First-principles data

Task: estimate the DFT-PBEsol result for the Ti2Mo2N3 (100) surface [I4/mmm] (4.2 Å film).
Answer: density of states N(E) averaged over approximately E_F ± 0.2 eV 0.760 states/eV per atom